Computed values

Ag2In4Ni2Bi3Sb (C2) | DFT-PBEsol | average DOS within approximately ±0.4 eV of the Fermi level 0.463 states/eV per atom
rhombohedral ZnMgSe₂ (No. 166), -3.6% biaxial strain in the (10-10) plane | DFT-r2SCAN | theoretical band gap 0.72 eV
tetragonal Ta₂SiP (No. 99), on the lattice of W2SiP | DFT-r2SCAN | phonon-limited basal-plane resistivity at 300 K 15.24 μΩ·cm | phonon-limited resistivity along the c axis at 300 K 46.48 μΩ·cm | electron-phonon coupling strength λ 0.436 | average distance an electron travels between collisions at 300 K 6.585 nm
LiSrP (P-6m2), +2.4% biaxial strain in the (11-20) plane | AM05 | strain-induced change in total energy 7.930 meV/atom | mean in-plane stress σ_∥ (positive = tensile) 2.222 GPa
tetragonal Sn₂AuBaGe (No. 107) | DFT-PBEsol | volume per atom 25.6 Å³/atom
SrCdF4 (Cmc21) | SevenNet-l3i5 (machine-learned potential) | volume per atom 16.8 Å³/atom
trigonal SnZrHfSe₆ (No. 149) | rVV10 | formation enthalpy -0.91 eV per atom
monoclinic Rh₂Ba₂Si₃Ge₃ (No. 5), -1.5% uniaxial strain along [001] | DFT-r2SCAN | average DOS within approximately ±0.2 eV of the Fermi level 0.402 states/eV per atom | strain-induced change in total energy 1.729 meV/atom | uniaxial normal stress (compression negative) -1.789 GPa
chalcopyrite GaLiTe₂ (No. 122) | DFT-PBEsol | direction-averaged hole mass m_h (harmonic mean) 0.332 m0 | Hill shear modulus 12.40 GPa | Young's modulus (Voigt–Reuss–Hill average) 32.63 GPa | C11 40.68 GPa | C12 20.07 GPa | C13 25.89 GPa
rhombohedral SnGe (No. 166), +1% biaxial strain in the (0001) plane | DFT-r2SCAN | theoretical band gap 0.00 eV
rhombohedral V₂MoS₆ (No. 148) | rVV10+SOC | average DOS within approximately ±0.2 eV of the Fermi level 0.630 states/eV per atom
BaO4 (C2/c) | HSE12s | volume per atom 13.9 Å³/atom